Computed values

- PtCuGa3 (P3m1): r²SCAN+rVV10 top edge of the filled d states -2.57 eV
- As1 Ba1 Pd2 Sn1 (#139): r2SCAN top edge of the filled d states -1.52 eV
- Be1 Cu1 (#221): r²SCAN+rVV10 top edge of the filled d states -2.69 eV